{"compound": "pristine RuAl (110) facet", "system": "C atom (in C2H5S; bonded to 3 H and C) of reacted EtSH (split into C2H5S (on Ru) and H (on Ru)), surface coverage 1.00 nm⁻²", "method": "r2SCAN+rVV10", "remark": "other products may be lower", "d(C–H) [Å]": 1.09, "bonded C–C distance [Å]": 1.51, "Δz above the uppermost heavy atom of the adsorbate-free surface [Å]": 3.8}
{"compound": "dried non-crystalline SiO2 with strained, surface-exposed Si and free OH at an areal density of 1.4 nm⁻²", "system": "C atom (bonded to 3 H and C; 2.2 Å above the adsorbate-free surface's top heavy atom) of intact adsorbed iPrOH, surface coverage 0.69 nm⁻²", "method": "r2SCAN+rVV10", "remark": "one small patch, and a learned potential made the glass; the surface is metastable, as it has a lower form; at best metastable, as a reacted form is lower", "d(C–H) [Å]": 1.09, "bonded C–C distance [Å]": 1.51}
{"compound": "bare Ir(111)", "system": "C atom (bonded to H and 2 C, and to Ir of the surface; one of 4 alike) of intact adsorbed benzotriazole, coverage 0.98 per nm²", "method": "r2SCAN+rVV10", "d(C–H) [Å]": 1.09, "shortest C–C bond length [Å]": 1.43, "length of the longest carbon–carbon bond [Å]": 1.49, "adsorbate–substrate bond distance d(C–Ir) [Å]": 2.19, "Δz above the uppermost heavy atom of the adsorbate-free surface [Å]": 2.2}
{"compound": "hydroxylated monoclinic HfO2(-111), with 2.3 terminal OH and 2.3 bridging OH per nm²", "system": "C atom (in C3H7Cl2Si; bonded to 2 H and 2 C) of the adsorbed product of the step O-H* + Si(nPr)Cl3 → O-Si(nPr)Cl2* + HCl, coverage 0.76 per nm²", "method": "r2SCAN+rVV10", "remark": "the product may have lower forms", "d(C–H) [Å]": 1.09, "bonded C–C distance [Å]": 1.53, "Δz above the uppermost heavy atom of the adsorbate-free surface [Å]": 2.9}
{"compound": "0.25 ML O(hcp)/Ru(0001)-(2×2)", "system": "C atom (in CH3Ga; bonded to 3 H and Ga) of reacted GaMe3 (split into CH3Ga (on Ru) and 2 × CH3 (on Ru)), surface coverage 0.99 nm⁻²", "method": "r2SCAN+rVV10", "remark": "other products may be lower", "d(C–H) [Å]": 1.09, "d(C–Ga) [Å]": 1.94, "Δz above the uppermost heavy atom of the adsorbate-free surface [Å]": 2.8}
{"compound": "bare GaN(10-10)", "system": "C atom (in CH3; bonded to 3 H, and to Ga of the surface) of reacted SiMe3Cl (split into C2H6ClSi (on Ga and N) and CH3 (on Ga)), coverage 1.01 per nm²", "method": "r2SCAN+rVV10", "remark": "other products may be lower", "d(C–H) [Å]": 1.09, "adsorbate–substrate bond distance d(C–Ga) [Å]": 1.98, "Δz above the uppermost heavy atom of the adsorbate-free surface [Å]": 2.0}
{"compound": "hydroxylated α-Al2O3(0001) termination with 15.3 μ-OH/nm²", "system": "C atom (in C9H24HfN3; bonded to 3 H and C; one of 3 alike) of the adsorbed product of the step O-H* + Hf(NEtMe)4 → O-Hf(NEtMe)3* + HNEtMe, surface coverage 0.73 nm⁻²", "method": "r2SCAN+rVV10", "remark": "the product may have lower forms", "d(C–H) [Å]": 1.09, "bonded C–C distance [Å]": 1.53, "Δz above the uppermost heavy atom of the adsorbate-free surface [Å]": 3.4}
{"compound": "Si(111) with a full monolayer of Cl, one bound to each top Si atom", "system": "C atom (in C2H6In; bonded to 3 H and In; one of 2 alike) of reacted InMe3 (split into C2H6ClIn (with Cl from the slab, with no bond to the surface) and CH3 (on Si)), surface coverage 0.87 nm⁻²", "method": "r2SCAN+rVV10", "remark": "other products may be lower", "d(C–H) [Å]": 1.09, "d(C–In) [Å]": 2.14, "Δz above the uppermost heavy atom of the adsorbate-free surface [Å]": 2.9}
{"compound": "bare W(110) surface", "system": "C atom (bonded to H, 2 C and Ru; C-C 1.42 to 1.47 Å, C-Ru 2.17 Å) of intact adsorbed Ru(EtCp)2, surface coverage 0.88 nm⁻²", "method": "r2SCAN+rVV10", "remark": "partly dissociated, with a bond stretched by over 18%", "d(C–H) [Å]": 1.08, "Δz above the uppermost heavy atom of the adsorbate-free surface [Å]": 3.4}
{"compound": "clean NiSi(010) (Pnma setting, b the shortest axis)", "system": "C atom (in C2H6ClSi; bonded to 3 H and Si; one of 2 alike) of reacted SiMe2Cl2 (split into C2H6ClSi (on Ni and Si) and Cl (on Si)), surface coverage 0.89 nm⁻²", "method": "r2SCAN+rVV10", "remark": "the thin slab distorts; the surface is metastable, as it has a lower form; other products may be lower", "d(C–H) [Å]": 1.09, "d(C–Si) [Å]": 1.86, "Δz above the uppermost heavy atom of the adsorbate-free surface [Å]": 3.4}
{"compound": "β-Si3N4(0001) with 6.0 NH2 and 6.0 NH per nm²", "system": "C atom (in C6H19HfN4; bonded to 3 H and C; one of 2 alike) of the adsorbed product of the step N-Hf(NEtMe)3* + N2H4 → N-Hf(NEtMe)2(NHNH2)* + HNEtMe (earlier: Hf(NEtMe)4 binds at N-H and loses NEtMe as HNEtMe), coverage 0.67 per nm²", "method": "r2SCAN+rVV10", "remark": "the product may have lower forms", "d(C–H) [Å]": 1.09, "bonded C–C distance [Å]": 1.52, "Δz above the uppermost heavy atom of the adsorbate-free surface [Å]": 2.2}
{"compound": "clean C54-TiSi2(001)", "system": "C atom (in C5H5Co; bonded to H, 2 C and Co; one of 5 alike) of reacted CoCp(CO)2 (split into C5H5Co (on Si and Ti), CO (on Ti) and CO (on Si and Ti)), surface coverage 0.64 nm⁻²", "method": "r2SCAN+rVV10", "remark": "the thin slab distorts; the surface is metastable, as it has a lower form; other products may be lower", "d(C–H) [Å]": 1.08, "shortest C–C bond length [Å]": 1.42, "length of the longest carbon–carbon bond [Å]": 1.43, "d(C–Co) [Å]": 2.08, "Δz above the uppermost heavy atom of the adsorbate-free surface [Å]": 3.1}
{"compound": "pristine TiN (100) facet", "system": "C atom (in C5H5Ru; bonded to H, 2 C and Ru; one of 5 alike) of the adsorbed product of the step RuCp2 → Ru(C5H5)* + C5H5*, surface coverage 0.86 nm⁻²", "method": "r2SCAN+rVV10", "remark": "the product may have lower forms", "d(C–H) [Å]": 1.08, "shortest C–C bond length [Å]": 1.42, "length of the longest carbon–carbon bond [Å]": 1.43, "d(C–Ru) [Å]": 2.25, "Δz above the uppermost heavy atom of the adsorbate-free surface [Å]": 3.6}